monoclinic InGa3O6 in Cm, no. 8 / PBE (remark: doubtful) / hole effective mass (harmonic mean over directions) 3.663 m0
W2Mo2Se7Te in P3m1 / PET-MAD-S 1.6+D3(BJ) (machine-learned potential) / enthalpy of formation -0.6 eV/atom
TiCd in P4/nmm / PBE / N(E) within ~0.2 eV of E_F 0.602 states/eV per atom / mean Fermi velocity ⟨v_F⟩ 3.651 10⁵ m/s
Zr3O in R-3c, +1.5% uniaxial strain along [0001], other dimensions held / PBE / average distance from each atom to its closest neighbor 2.284 Å / shortest Zr nearest-neighbour distance 2.284 Å / distance from zirconium to the furthest atom in its first coordination sphere 2.284 Å
AlPb in C2/m / PBEsol / average volume per atom 24 Å^3/atom
orthorhombic CuSbSe2 in Pnma, no. 62, at the lattice parameters of CuSbS2 / RPBE+D3 (remark: doubtful: the gap is so narrow that the bands may be crossed or inverted) / calculated bandgap 0.1 eV; vs lab value: unstrained CuSbSe2 (Pnma): band gap 1.09 eV (approximate value)
L10 FePd / PBE / lowest optical phonon frequency at Γ (imaginary shown as negative) 166.2 cm⁻¹
cubic GeSn7 in P-43m, no. 215, -0.8% uniaxial strain parallel to [110] / PBEsol / average volume per atom 33 Å^3/atom
tetragonal Si2Sb2O in I4/mmm, no. 139 / PBEsol / N(E) within ~0.2 eV of E_F 0.338 states/eV per atom
tetragonal Sr2TiSnO6 in P4/mmm, no. 123 / PW91 / enthalpy of formation -2.8 eV/atom
monoclinic In8Te2Se3S3 in Cm, no. 8 / mBJ / average electron effective mass 0.19 m0
monoclinic GeSi2O6 in C2, no. 5, at the lattice parameters of SnSi2O6 / PET-OMAD-S (machine-learned potential) / bulk modulus K 26 GPa
Ru2Co2Zn2SiGe in P-4m2, +6.75% shear strain between [100] and [001] / PBEsol (remark: doubtful) / N(E) within ~0.2 eV of E_F 0.389 states/eV per atom
Sn2SSe, two-dimensional (2D) nanosheet / PBE0@PBE / valence band maximum below the vacuum level 4.7 eV
tetragonal Mn2GaAlSn2 in P4mm, no. 99, ↑↓↑↓ spin stacking of (100) planes / PBE / mass per unit volume 6.689 g/cm^3 / average distance from each atom to its closest neighbor 2.687 Å
monoclinic CoPt2NiSi4 in Pm, no. 6 / MACE-MPA-0 (machine-learned potential) / polycrystalline shear modulus in the Voigt-Reuss-Hill approximation 80.75 GPa / VRH Young's modulus 211.4 GPa / Poisson's ratio (Voigt–Reuss–Hill average) 0.309 / longitudinal acoustic velocity (polycrystalline average) 5.545 km/s / transverse sound velocity v_t of the polycrystalline aggregate 2.916 km/s / Θ_D (elastic) 407.2 K
monoclinic Co2Pt2PdNi in C2/m, no. 12, P = 6 GPa / PW91 / N(E) within ~0.2 eV of E_F 1.051 states/eV per atom / spin polarization near E_F -57.37 % / maximum site-projected spin moment 1.891 μ_B
Ba2AgSi3 in Fddd, -2.4% uniaxial strain along [001] / PBE / elastic strain energy 3.684 meV/atom / uniaxial stress (tension positive) -1.761 GPa
CsSrI3 in Pm-3m / PBEsol (remark: doubtful) / hole effective mass (harmonic mean over directions) 1.154 m0
ZrTa3C4 in Pmmm / PBE / calculated bandgap 0.0 eV
trigonal Ga3AlP4 in P3m1, no. 156, +1% uniaxial strain parallel to [0001] / GW (G0W0 from PBEsol) / calculated minimum direct energy gap 2.372 eV
monoclinic Pt3Ni3Ge2Si in Pm, no. 6 / LDA / calculated bandgap 0.0 eV
orthorhombic ScAlO3 in Imma, no. 74 / PBEsol / Θ_D (elastic) 729.3 K / hole effective mass (harmonic mean over directions) 1.227 m0
tetragonal LiNbSe3 in P4mm, no. 99 / MACE-MPA-0 (machine-learned potential) (remark: without LO-TO splitting) / highest Γ-point phonon frequency 364 cm⁻¹